Relaxed structures from a DFT study of these cases:
- the etch step (*Si)2CCl2 + Cl(g) → (*Si)CCl3 + *Si• (Cl• breaking the C-Si back bond, from the C side; once the site has reacted with 1 Cl2; C in place of the reacting Si atom) on Si(100)-(2×1), with one Cl on each dimer atom
- the etch step Cl(g) → Cl (on its neighbour Si), with the surface's Si-Si parted (the first reaction of Cl• near the C-Si back bond of (*Si)2CCl2; once the site has reacted with 1 Cl2; C in place of the reacting Si atom) on Si(100)-(2×1), with one Cl on each dimer atom

They can include metastable forms and reference structures, such as a clean host or a free molecule. Learned potentials proposed many of the starting structures, and made any amorphous part.

A slab (CCl11H16Si55), relaxed in r2SCAN+rVV10 with the first 32 atoms held:
83
Lattice="10.8715 0 0 0 10.8715 0 0 0 25" pbc="T T F"
H 0.805 0.805 6.004
H 6.24 0.804 6
H 1.913 1.913 6.004
H 7.35 1.914 6
H 3.523 3.523 6.004
H 8.958 3.522 6
H 4.63 4.63 6.004
H 10.068 4.632 6
H 0.804 6.24 6
H 6.241 6.241 6.004
H 1.914 7.35 6
H 7.348 7.348 6.004
H 3.522 8.958 6
H 8.959 8.959 6.004
H 4.632 10.068 6
H 10.066 10.066 6.004
Si 0 0 6.927
Si 5.436 0 6.927
Si 2.718 2.718 6.927
Si 8.154 2.718 6.927
Si 0 5.436 6.927
Si 5.436 5.436 6.927
Si 2.718 8.154 6.927
Si 8.154 8.154 6.927
Si 4.077 1.359 8.286
Si 9.513 1.359 8.286
Si 1.359 4.077 8.286
Si 6.795 4.077 8.286
Si 4.077 6.795 8.286
Si 9.513 6.795 8.286
Si 1.359 9.513 8.286
Si 6.795 9.513 8.286
Si 5.466 2.693 9.65
Si 10.849 2.733 9.634
Si 8.134 5.434 9.64
Si 2.708 5.455 9.642
Si 0.012 8.148 9.627
Si 5.428 8.151 9.643
Si 2.752 10.855 9.634
Si 8.127 0.023 9.653
Si 1.383 1.377 10.92
Si 4.109 4.096 10.941
Si 9.511 9.513 10.934
Si 9.438 4.039 11.018
Si 1.359 6.813 11.033
Si 6.772 6.795 10.998
Si 4.112 9.504 11.044
Si 6.773 1.34 11.109
Si 0.009 0.029 12.219
Si 2.789 2.709 12.246
Si 10.811 5.421 12.302
Si 8.17 8.155 12.291
Si 5.42 5.431 12.367
Si 2.706 8.219 12.412
Si 8.101 2.725 12.504
Si 5.46 10.791 12.511
Si 1.299 3.979 13.505
Si 3.999 1.326 13.723
Si 9.604 1.329 13.7
Si 4.101 6.846 13.656
Si 9.501 6.792 13.669
Si 1.309 9.615 13.688
Si 6.691 4.138 13.847
Si 6.983 9.479 13.831
Cl 2.332 5.422 14.729
Si 2.118 0.563 14.947
Si 0.487 2.304 14.888
Si 10.489 8.537 14.862
Si 7.815 5.857 15.009
Si 8.915 10.345 14.963
Si 5.31 2.653 15.106
C 4.684 7.348 15.409
Si 6.506 7.81 15.387
Cl 3.747 8.772 15.942
Cl 6.672 1.481 16.102
Cl 4 3.147 16.613
Cl 4.582 6.1 16.688
Cl 0.194 7.903 16.736
Cl 0.138 3.006 16.784
Cl 8.4 5.166 16.856
Cl 2.279 0.216 16.98
Cl 9.158 10.822 16.97
Cl 6.931 8.417 17.306

A slab (CCl11H16Si55, net moment 1 μB), relaxed in r2SCAN+rVV10 with the first 32 atoms held:
83
Lattice="10.8715 0 0 0 10.8715 0 0 0 25" pbc="T T F"
H 0.805 0.805 6.004
H 6.24 0.804 6
H 1.913 1.913 6.004
H 7.35 1.914 6
H 3.523 3.523 6.004
H 8.958 3.522 6
H 4.63 4.63 6.004
H 10.068 4.632 6
H 0.804 6.24 6
H 6.241 6.241 6.004
H 1.914 7.35 6
H 7.348 7.348 6.004
H 3.522 8.958 6
H 8.959 8.959 6.004
H 4.632 10.068 6
H 10.066 10.066 6.004
Si 0 0 6.927
Si 5.436 0 6.927
Si 2.718 2.718 6.927
Si 8.154 2.718 6.927
Si 0 5.436 6.927
Si 5.436 5.436 6.927
Si 2.718 8.154 6.927
Si 8.154 8.154 6.927
Si 4.077 1.359 8.286
Si 9.513 1.359 8.286
Si 1.359 4.077 8.286
Si 6.795 4.077 8.286
Si 4.077 6.795 8.286
Si 9.513 6.795 8.286
Si 1.359 9.513 8.286
Si 6.795 9.513 8.286
Si 10.851 2.731 9.639
Si 8.144 5.43 9.634
Si 2.71 5.452 9.64
Si 0.012 8.142 9.628
Si 5.428 8.152 9.645
Si 2.747 10.869 9.644
Si 8.127 0.022 9.654
Si 5.461 2.692 9.654
Si 1.391 1.399 10.949
Si 4.109 4.099 10.945
Si 9.512 9.512 10.93
Si 9.435 4.033 11.018
Si 1.353 6.798 11.03
Si 6.792 6.792 10.983
Si 4.095 9.501 11.04
Si 6.766 1.33 11.108
Si 0.012 0.022 12.221
Si 2.786 2.756 12.3
Si 5.44 5.43 12.346
Si 10.816 5.4 12.309
Si 8.174 8.154 12.293
Si 2.694 8.201 12.403
Si 8.095 2.715 12.504
Si 5.449 10.781 12.509
Si 1.285 4.011 13.601
Si 4.169 6.891 13.593
Si 3.996 1.319 13.727
Si 9.577 1.294 13.697
Si 9.505 6.781 13.663
Si 1.309 9.597 13.687
Si 6.688 4.136 13.845
Si 6.973 9.468 13.842
Si 2.117 0.54 14.949
Si 0.455 2.259 14.887
Si 10.484 8.528 14.866
Cl 2.027 5.399 14.976
Si 7.824 5.844 15.009
Si 8.895 10.323 14.965
Si 5.304 2.65 15.11
C 4.682 7.314 15.382
Si 6.497 7.789 15.395
Cl 3.725 8.712 15.941
Cl 6.689 1.507 16.106
Cl 3.974 3.109 16.61
Cl 4.589 6.026 16.615
Cl 0.101 2.913 16.798
Cl 8.427 5.151 16.847
Cl 0.158 7.929 16.757
Cl 2.28 0.18 16.977
Cl 9.125 10.797 16.971
Cl 6.92 8.377 17.316

A slab (CCl10H16Si55), relaxed in r2SCAN+rVV10 with the first 32 atoms held:
82
Lattice="10.8715 0 0 0 10.8715 0 0 0 27.5" pbc="T T F"
H 0.805 0.805 6.004
H 6.24 0.804 6
H 1.913 1.913 6.004
H 7.35 1.914 6
H 3.523 3.523 6.004
H 8.958 3.522 6
H 4.63 4.63 6.004
H 10.068 4.632 6
H 0.804 6.24 6
H 6.241 6.241 6.004
H 1.914 7.35 6
H 7.348 7.348 6.004
H 3.522 8.958 6
H 8.959 8.959 6.004
H 4.632 10.068 6
H 10.066 10.066 6.004
Si 0 0 6.927
Si 5.436 0 6.927
Si 2.718 2.718 6.927
Si 8.154 2.718 6.927
Si 0 5.436 6.927
Si 5.436 5.436 6.927
Si 2.718 8.154 6.927
Si 8.154 8.154 6.927
Si 4.077 1.359 8.286
Si 9.513 1.359 8.286
Si 1.359 4.077 8.286
Si 6.795 4.077 8.286
Si 4.077 6.795 8.286
Si 9.513 6.795 8.286
Si 1.359 9.513 8.286
Si 6.795 9.513 8.286
Si 8.131 0.025 9.644
Si 5.477 2.678 9.628
Si 8.166 5.411 9.643
Si 2.688 5.457 9.643
Si 0 8.153 9.628
Si 5.418 8.165 9.639
Si 0.006 2.73 9.665
Si 2.73 10.869 9.65
Si 4.091 4.05 10.881
Si 6.778 6.776 10.941
Si 9.508 9.529 10.936
Si 1.409 1.389 11.003
Si 1.323 6.815 11.041
Si 4.07 9.511 11.043
Si 6.807 1.362 11.087
Si 9.499 4.06 11.062
Si 5.387 5.395 12.242
Si 8.149 8.136 12.239
Si 10.862 0.031 12.265
Si 2.863 2.729 12.342
Si 10.839 5.449 12.426
Si 2.671 8.189 12.418
Si 5.439 10.838 12.44
Si 8.154 2.729 12.5
Si 1.528 4.161 13.639
Si 3.97 6.647 13.619
Si 9.44 6.864 13.735
Si 6.806 9.39 13.694
Si 1.294 9.615 13.721
Si 9.593 1.316 13.783
Si 6.708 4.181 13.753
Si 4.169 1.37 13.85
C 2.708 5.452 14.535
Si 0.597 2.333 14.924
Si 7.601 5.999 14.946
Si 5.775 7.593 14.896
Si 10.364 8.675 14.915
Si 8.624 10.29 14.933
Si 2.244 0.528 14.958
Si 5.693 2.648 15.248
Cl 1.669 6.507 15.553
Cl 3.63 4.473 15.736
Cl 7.666 2.265 15.903
Cl 5.187 8.074 16.809
Cl 0.144 2.838 16.872
Cl 8.042 5.594 16.916
Cl 10.726 8.337 16.927
Cl 8.069 10.262 16.929
Cl 2.554 10.813 16.906
Cl 4.961 2.486 17.198

A slab (CCl11H16Si55, net moment 1 μB), relaxed in r2SCAN+rVV10 with the first 32 atoms held:
83
Lattice="10.8715 0 0 0 10.8715 0 0 0 27.5" pbc="T T F"
H 0.805 0.805 6.004
H 6.24 0.804 6
H 1.913 1.913 6.004
H 7.35 1.914 6
H 3.523 3.523 6.004
H 8.958 3.522 6
H 4.63 4.63 6.004
H 10.068 4.632 6
H 0.804 6.24 6
H 6.241 6.241 6.004
H 1.914 7.35 6
H 7.348 7.348 6.004
H 3.522 8.958 6
H 8.959 8.959 6.004
H 4.632 10.068 6
H 10.066 10.066 6.004
Si 0 0 6.927
Si 5.436 0 6.927
Si 2.718 2.718 6.927
Si 8.154 2.718 6.927
Si 0 5.436 6.927
Si 5.436 5.436 6.927
Si 2.718 8.154 6.927
Si 8.154 8.154 6.927
Si 4.077 1.359 8.286
Si 9.513 1.359 8.286
Si 1.359 4.077 8.286
Si 6.795 4.077 8.286
Si 4.077 6.795 8.286
Si 9.513 6.795 8.286
Si 1.359 9.513 8.286
Si 6.795 9.513 8.286
Si 8.134 0.023 9.647
Si 2.702 5.435 9.634
Si 8.181 5.398 9.636
Si 5.423 8.165 9.633
Si 10.863 8.168 9.606
Si 2.711 0.029 9.658
Si 0.01 2.726 9.668
Si 5.459 2.679 9.655
Si 4.046 4.025 10.948
Si 6.793 6.76 10.914
Si 9.506 9.519 10.942
Si 1.352 6.839 10.962
Si 4.08 9.546 11.005
Si 1.384 1.407 11.058
Si 6.82 1.362 11.098
Si 9.518 4.053 11.068
Si 5.431 5.368 12.219
Si 8.135 8.121 12.232
Si 10.848 5.534 12.34
Si 2.709 8.186 12.334
Si 10.868 10.86 12.296
Si 5.428 10.848 12.439
Si 2.782 2.741 12.481
Si 8.183 2.714 12.523
Si 4.086 6.728 13.539
Si 1.582 4.453 13.638
Si 9.443 6.847 13.711
Si 6.746 9.336 13.676
Si 1.307 9.507 13.688
Si 9.489 1.148 13.805
Si 6.712 4.136 13.753
Si 4.145 1.347 13.886
C 2.831 5.651 14.495
Si 7.637 5.941 14.915
Si 5.833 7.542 14.895
Si 10.36 8.645 14.904
Si 8.547 10.158 14.902
Si 2.362 0.25 15.013
Si 5.675 2.62 15.254
Cl 0.455 3.927 15.338
Si 0.273 1.203 15.423
Cl 1.932 6.794 15.542
Cl 3.706 4.597 15.661
Cl 7.605 2.162 15.946
Cl 2.988 10.369 16.822
Cl 8.115 5.527 16.876
Cl 5.288 7.857 16.85
Cl 10.724 8.326 16.92
Cl 7.971 10.123 16.892
Cl 4.873 2.551 17.182
Cl 10.735 1.531 17.404

A slab (CCl11H16Si55, net moment 1 μB), relaxed in r2SCAN+rVV10 with the first 32 atoms held:
83
Lattice="10.8715 0 0 0 10.8715 0 0 0 27.5" pbc="T T F"
H 0.805 0.805 6.004
H 6.24 0.804 6
H 1.913 1.913 6.004
H 7.35 1.914 6
H 3.523 3.523 6.004
H 8.958 3.522 6
H 4.63 4.63 6.004
H 10.068 4.632 6
H 0.804 6.24 6
H 6.241 6.241 6.004
H 1.914 7.35 6
H 7.348 7.348 6.004
H 3.522 8.958 6
H 8.959 8.959 6.004
H 4.632 10.068 6
H 10.066 10.066 6.004
Si 0 0 6.927
Si 5.436 0 6.927
Si 2.718 2.718 6.927
Si 8.154 2.718 6.927
Si 0 5.436 6.927
Si 5.436 5.436 6.927
Si 2.718 8.154 6.927
Si 8.154 8.154 6.927
Si 4.077 1.359 8.286
Si 9.513 1.359 8.286
Si 1.359 4.077 8.286
Si 6.795 4.077 8.286
Si 4.077 6.795 8.286
Si 9.513 6.795 8.286
Si 1.359 9.513 8.286
Si 6.795 9.513 8.286
Si 5.48 2.674 9.636
Si 10.857 2.734 9.648
Si 8.165 5.411 9.647
Si 2.691 5.462 9.641
Si 0 8.154 9.633
Si 5.42 8.169 9.647
Si 2.743 10.86 9.647
Si 8.129 0.025 9.655
Si 1.377 1.372 10.948
Si 4.094 4.059 10.877
Si 6.782 6.778 10.946
Si 9.504 9.521 10.946
Si 1.332 6.821 11.042
Si 6.8 1.354 11.11
Si 9.491 4.052 11.065
Si 4.101 9.534 11.066
Si 0.013 0.014 12.26
Si 2.778 2.74 12.257
Si 5.412 5.379 12.253
Si 8.14 8.141 12.261
Si 10.833 5.451 12.414
Si 2.702 8.192 12.414
Si 8.162 2.709 12.521
Si 5.446 10.862 12.52
Si 1.506 4.154 13.615
Si 3.998 6.647 13.615
Si 9.434 6.84 13.726
Si 1.312 9.591 13.725
Si 9.631 1.298 13.772
Si 4.012 1.432 13.776
Si 6.717 4.145 13.772
Si 6.852 9.393 13.772
C 2.712 5.441 14.481
Si 0.575 2.348 14.935
Si 5.804 7.578 14.935
Si 10.419 8.605 14.924
Si 2.195 0.538 14.963
Si 7.614 5.958 14.962
Si 8.755 10.265 14.981
Si 5.388 2.767 15.186
Cl 6.87 1.331 15.409
Cl 1.669 6.485 15.504
Cl 3.631 4.518 15.733
Cl 2.681 0.041 16.896
Cl 0.09 2.89 16.853
Cl 8.106 5.466 16.895
Cl 5.259 8.062 16.853
Cl 10.815 8.212 16.914
Cl 8.561 10.441 17.039
Cl 5.197 2.933 17.267
Cl 2.229 5.917 18.506

A slab (CCl11H16Si55, net moment 1 μB), relaxed in r2SCAN+rVV10 with the first 32 atoms held:
83
Lattice="10.8715 0 0 0 10.8715 0 0 0 27.5" pbc="T T F"
H 0.805 0.805 6.004
H 6.24 0.804 6
H 1.913 1.913 6.004
H 7.35 1.914 6
H 3.523 3.523 6.004
H 8.958 3.522 6
H 4.63 4.63 6.004
H 10.068 4.632 6
H 0.804 6.24 6
H 6.241 6.241 6.004
H 1.914 7.35 6
H 7.348 7.348 6.004
H 3.522 8.958 6
H 8.959 8.959 6.004
H 4.632 10.068 6
H 10.066 10.066 6.004
Si 0 0 6.927
Si 5.436 0 6.927
Si 2.718 2.718 6.927
Si 8.154 2.718 6.927
Si 0 5.436 6.927
Si 5.436 5.436 6.927
Si 2.718 8.154 6.927
Si 8.154 8.154 6.927
Si 4.077 1.359 8.286
Si 9.513 1.359 8.286
Si 1.359 4.077 8.286
Si 6.795 4.077 8.286
Si 4.077 6.795 8.286
Si 9.513 6.795 8.286
Si 1.359 9.513 8.286
Si 6.795 9.513 8.286
Si 8.13 0.026 9.644
Si 5.476 2.678 9.629
Si 8.165 5.411 9.642
Si 2.689 5.457 9.643
Si 0 8.152 9.629
Si 5.418 8.165 9.639
Si 0.006 2.73 9.664
Si 2.73 10.868 9.65
Si 4.091 4.051 10.884
Si 6.778 6.776 10.939
Si 9.51 9.533 10.934
Si 1.409 1.389 11.002
Si 1.324 6.815 11.041
Si 4.069 9.508 11.044
Si 6.807 1.362 11.089
Si 9.497 4.059 11.06
Si 5.391 5.395 12.245
Si 8.153 8.135 12.234
Si 10.863 0.032 12.266
Si 2.863 2.727 12.342
Si 10.837 5.448 12.421
Si 2.671 8.188 12.421
Si 5.434 10.838 12.443
Si 8.153 2.73 12.502
Si 1.521 4.159 13.634
Si 3.963 6.638 13.622
Si 9.444 6.868 13.729
Si 6.817 9.395 13.688
Si 1.296 9.617 13.722
Si 9.594 1.318 13.783
Si 6.708 4.181 13.759
Si 4.17 1.373 13.854
C 2.704 5.44 14.531
Si 0.595 2.334 14.927
Si 5.786 7.581 14.878
Si 10.37 8.674 14.917
Si 8.631 10.292 14.937
Si 2.243 0.531 14.96
Si 7.62 5.991 14.951
Si 5.689 2.653 15.256
Cl 1.678 6.498 15.561
Cl 3.617 4.44 15.718
Cl 7.668 2.276 15.903
Cl 5.221 8.186 16.782
Cl 0.143 2.842 16.871
Cl 8.086 5.607 16.91
Cl 10.728 8.335 16.925
Cl 8.085 10.277 16.932
Cl 2.547 10.814 16.907
Cl 4.958 2.478 17.198
Cl 4.864 6.122 18.597

A slab (CCl11H16Si55, net moment 1 μB), relaxed in r2SCAN+rVV10 with the first 32 atoms held:
83
Lattice="10.8715 0 0 0 10.8715 0 0 0 27.5" pbc="T T F"
H 0.805 0.805 6.004
H 6.24 0.804 6
H 1.913 1.913 6.004
H 7.35 1.914 6
H 3.523 3.523 6.004
H 8.958 3.522 6
H 4.63 4.63 6.004
H 10.068 4.632 6
H 0.804 6.24 6
H 6.241 6.241 6.004
H 1.914 7.35 6
H 7.348 7.348 6.004
H 3.522 8.958 6
H 8.959 8.959 6.004
H 4.632 10.068 6
H 10.066 10.066 6.004
Si 0 0 6.927
Si 5.436 0 6.927
Si 2.718 2.718 6.927
Si 8.154 2.718 6.927
Si 0 5.436 6.927
Si 5.436 5.436 6.927
Si 2.718 8.154 6.927
Si 8.154 8.154 6.927
Si 4.077 1.359 8.286
Si 9.513 1.359 8.286
Si 1.359 4.077 8.286
Si 6.795 4.077 8.286
Si 4.077 6.795 8.286
Si 9.513 6.795 8.286
Si 1.359 9.513 8.286
Si 6.795 9.513 8.286
Si 5.477 2.676 9.635
Si 10.858 2.733 9.646
Si 8.166 5.411 9.644
Si 2.691 5.463 9.641
Si 0 8.153 9.629
Si 5.42 8.168 9.647
Si 2.744 10.86 9.644
Si 8.127 0.026 9.654
Si 1.379 1.371 10.945
Si 4.092 4.059 10.881
Si 6.782 6.776 10.945
Si 9.501 9.517 10.94
Si 1.333 6.824 11.042
Si 6.796 1.355 11.109
Si 9.493 4.054 11.063
Si 4.102 9.535 11.065
Si 0.02 0.002 12.248
Si 2.773 2.738 12.259
Si 5.416 5.378 12.252
Si 8.14 8.139 12.257
Si 10.83 5.456 12.41
Si 2.703 8.195 12.411
Si 8.159 2.714 12.511
Si 5.442 10.865 12.52
Si 1.509 4.168 13.612
Si 4 6.65 13.606
Si 9.62 1.283 13.742
Si 9.432 6.843 13.727
Si 1.313 9.589 13.731
Si 4.011 1.437 13.784
Si 6.72 4.146 13.776
Si 6.854 9.395 13.766
C 2.717 5.448 14.476
Si 0.569 2.336 14.89
Si 5.806 7.58 14.925
Si 10.422 8.599 14.923
Si 2.196 0.538 14.966
Si 7.615 5.96 14.96
Si 8.759 10.261 14.978
Si 5.393 2.77 15.184
Cl 6.855 1.31 15.402
Cl 1.675 6.491 15.494
Cl 3.642 4.533 15.73
Cl 10.722 2.788 16.788
Cl 5.267 8.085 16.844
Cl 2.646 0.081 16.917
Cl 8.104 5.485 16.9
Cl 10.807 8.203 16.92
Cl 8.575 10.457 17.037
Cl 5.219 2.946 17.265
Cl 1.481 4.162 18.495
